formula & symmetry & system & theory & remark & result \\
\hline
trizinc divanadate & Cmce, No. 64 & - & the study of doping limits (r2SCAN, against HSE06's band edges) & - & CBM energy minus n-type Fermi-level pinning energy 0.73 eV; E_pin(p-type) − E_VBM 1.44 eV; minimum of the electron and hole doping limits 0.73 eV \\
molybdenum diphosphide & Cmc2₁, No. 36 & - & RPA on RPBE's orbitals, for r2SCAN's lowest face & - & RPA surface energy 1.72 J m⁻² \\
Ga₂₄In₇ScO₄₈ & Cm, No. 8 & - & B3LYP & - & heat of formation -1.91 eV/atom \\
Zn₂Pd₂Ba & Fddd, No. 70 & - & r²SCAN & - & mean atomic volume 22.4 Å³ per atom \\
V₇OsAg₈F₄₈ & R-3, No. 148 & - & HSE & - & calculated band gap 2.16 eV \\
Ga₂Cu₃Sr & Cmcm, No. 63 & (100) face & r²SCAN & on the SrCu side of (100), N next to Sr, H to Cu and Sr & activation barrier Ea for NH₃(ads) dissociation calculated with the r2SCAN functional 0.62 eV; r2SCAN transition-state energy for NH₃ dissociation -0.12 eV \\
Ni₇CaC₃₂O₃₂ & R3, No. 146 & - & r2SCAN+rVV10 & - & G 4 GPa; elastic modulus (E) 10 GPa \\
Al₃Mn₄Sc₂C₃ & C2/c, No. 15 & - & r2SCAN+rVV10 & - & crystallographic density Dx 4.76 g/cc; energy above the lowest-energy combination of other phases 7 meV/atom; cohesion energy 5.14 eV/atom; total DOS at the Fermi energy 0.39 per eV per atom \\
β-Ta₃Ge & - & (110) face & r²SCAN & on (110), next to Ta & activation barrier Ea for H₂O(ads) dissociation calculated with the r2SCAN functional 0.39 eV; r2SCAN dissociative adsorption energy of H₂O (adjacent fragments) -2.60 eV; r2SCAN transition-state energy for H₂O dissociation -0.582 eV \\
AuKBr₃ & Pm-3m, No. 221 & - & r²SCAN & - & net magnetization 0.00 μ_B/atom \\
InCaI₃ & Cmcm, No. 63 & (010) face & the study of adsorption in HSE06+D4 (starting from r2SCAN+rVV10's structures) & - & adsorption energy ΔE_H calculated with HSE06+D4 1.36 eV \\
chalcopyrite SnBeP₂ & - & (116) face & r2SCAN+rVV10 & - & surface energy σ 1.22 J m⁻² \\